Computed values

When orthorhombic RbKNaLiTe2 (space group Pmm2) is calculated with SCAN (remark: doubtful: it includes the strain energy of another functional's geometry), the energy of mixing ΔE_mix (reference states: K2NaLiTe2 and Rb2NaLiTe2, both in space group P-4m2) is 3.514 meV per atom.